Simulation summary

Within PET-MAD-S 1.6 (machine-learned potential), ordered Ga0.5Al0.5Sb0.5As0.5 [Pm] is found to have an enthalpy of mixing ΔH_mix from the R3m end members GaAlSb2 and GaAlAs2 of 31.50 meV per atom.